DFT results

According to r²SCAN, Zr4Ir4Si3Ge in Pm has a density of states within about 0.4 eV of the Fermi level of 0.508 states/eV per atom. At the GGA-PBEsol level, monoclinic Pb5Se6 in #12 (on the lattice of Sn5Se6) shows a density of states within about 0.4 eV of the Fermi level of 0.501 states/eV per atom. According to r2SCAN+rVV10, tetragonal Fe2Ni9Si in #123 has a density of states within about 0.4 eV of the Fermi level of 0.578 states/eV per atom, a spin polarisation near the Fermi level of -48.48 % and a largest spin moment on one atom of 3.227 μB. At the GGA-PBEsol level, orthorhombic SnHg3S4 in #38 shows a density of states within about 0.4 eV of the Fermi level of 0.207 states/eV per atom and an energy relative to the I-42m order of 11.23 meV/atom. At the TASK level, hexagonal W3GaC2 in #194 (-1.6% biaxial strain in the (0001) plane) shows a density of states within about 0.4 eV of the Fermi level of 0.577 states/eV per atom. At the GGA-PBEsol level, rhombohedral Ga4Al2N3AsP2 in #146 shows a density of states within about 0.4 eV of the Fermi level of 0.091 states/eV per atom. According to rSCAN, monoclinic Pd5Si2 in #15 has a density of states within about 0.4 eV of the Fermi level of 0.308 states/eV per atom. At the DFT-LDA level, hexagonal HfNbMo2S8 in #187 shows a density of states within about 0.4 eV of the Fermi level of 0.292 states/eV per atom.